First-principles data

At the B3LYP-D4/C-PCM with 12 explicit outer waters level, [MoO2(C6H5O3)(OH)(H2O)] dissolved in water (octahedral, singlet, ligand bound by 1 carbonyl O and 1 phenolic O; ligand, in any protonation state: maltolate) shows a mean bond length from Mo to the ligand's phenolic O of 2.041 Å, a mean bond length from Mo to the ligand's carbonyl O of 2.228 Å, a ⟨r(Mo–O_oxo)⟩ of 1.716 angstrom, a d_avg(Mo–OH) of 1.881 angstrom, an average Mo–OH₂ bond length of 2.319 angstrom and a number of solute–outer water hydrogen bonds with the solute as donor of 3.
At the B3LYP-D4/C-PCM with 12 explicit outer waters level, [MoO3(C6H5O)(OH)]²⁻(aq) (trigonal bipyramidal, singlet, ligand bound by 1 phenolic O; ligand, in any protonation state: phenolate) shows a mean bond length from Mo to the ligand's phenolic O of 2.086 Å, a ⟨r(Mo–O_oxo)⟩ of 1.763 angstrom, a d_avg(Mo–OH) of 2.011 angstrom, a number of solute–outer water hydrogen bonds with the solute as donor of 1 and a number of HOH···solute hydrogen bonds from the outer waters of 8.